{"formula": "C4H12CuN2O4", "sg": "P21/c, No. 14", "xc": "r²SCAN+rVV10", "C 2p PDOS per atom integrated over occupied states": 2.5, "centre of gravity of the occupied C 2p states with respect to the top of the valence band [eV]": -5.74, "O 2p PDOS per atom integrated over occupied states": 4.7, "centre of gravity of the occupied O 2p states with respect to the top of the valence band [eV]": -3.97}
{"formula": "Ni3Cr2Sb(PO4)6", "sg": "R3, No. 146", "xc": "r²SCAN+U", "V/N [Å³ per atom]": 11.8}
{"formula": "Ca2Ag2Zn15 intermetallic", "sg": "R-3m, No. 166", "xc": "r2SCAN meta-GGA", "Zn–Zn nearest-neighbor distance [Å]": 2.56, "nearest-neighbour Ag–Zn distance [Å]": 2.72, "nearest-neighbour Ca–Ag distance [Å]": 3.06}
{"formula": "Ti6WRh5 intermetallic", "sg": "Cmmm, No. 65", "xc": "r2SCAN meta-GGA", "density of states at the Fermi level with spin-orbit coupling [per eV per atom]": 0.92, "cohesion energy calculated with SO coupling [eV per atom]": 5.85}
{"formula": "MnNi5Pt2 intermetallic", "sg": "Pbam, No. 55", "xc": "r2SCAN meta-GGA", "net magnetization [Bohr magnetons per atom]": 1.05}
{"formula": "magnesium cobalt fluoride (MgCoF5)", "sg": "Immm, No. 71", "xc": "r²SCAN+U shifted to the HSE06 gap", "refractive index in the long-wavelength limit": 1.51, "ε∞": 2.28, "refractive index n (λ = 589 nm)": 1.53, "Δn (long-wavelength limit)": 0.039, "Δn(589 nm)": 0.044, "constringence": 30}
{"formula": "BaSrPtAl intermetallic", "sg": "R3m, No. 160", "xc": "r²SCAN+rVV10", "volume-specific absorption cross-section σ_abs/V of a small sphere in H₂O (400–700 nm) [μm²/μm³]": 42, "volume-specific absorption cross-section σ_abs/V of a small sphere in H₂O (700–1350 nm) [μm²/μm³]": 8.0}
{"formula": "Cs2Pt intermetallic", "sg": "P63/mmc, No. 194", "xc": "r²SCAN shifted to the HSE06 gap with spin–orbit coupling", "calculated onset–gap separation (E_onset − E_gap) [eV]": 0.00, "direct absorption onset at α = 10 μm⁻¹ [eV]": 2.21, "α_direct at λ = 589 nm [per μm]": 2.2, "theoretical maximum power conversion efficiency of a 0.5 μm thick solar cell from direct absorption [%]": 20.6}
{"formula": "In5Sn intermetallic", "sg": "C2/m, No. 12", "xc": "r2SCAN meta-GGA", "shear modulus [GPa]": 11.5, "Young's modulus (Y) [GPa]": 31.7, "ν": 0.37, "ρ [g/cc]": 7.09, "bulk modulus of elasticity [GPa]": 41.8, "universal anisotropy index A^U": 4.3}
{"formula": "RhPdSn4 intermetallic", "sg": "P4/mmm, No. 123", "xc": "r2SCAN meta-GGA", "g(EF) [per eV per atom]": 0.36}
{"formula": "thallium lead neptunium chloride (TlPb2NpCl8)", "sg": "P2/m, No. 10", "xc": "r²SCAN+U", "nearest-neighbour Np–Cl distance [Å]": 2.75, "nearest-neighbour Pb–Cl distance [Å]": 2.82, "nearest-neighbour Tl–Cl distance [Å]": 3.12}
{"formula": "NbZnAl2", "sg": "I-4m2", "xc": "r2SCAN meta-GGA", "Im ε_inter at ħω = 3 eV": 16, "Im ε_inter at ħω = 5 eV": 18}